According to PET-OMAD-S (machine-learned potential), ZnSc2O4 (space group Fd-3m) (+2% biaxial strain in the (001) plane) has a mean atomic volume of 12 Å³ per atom.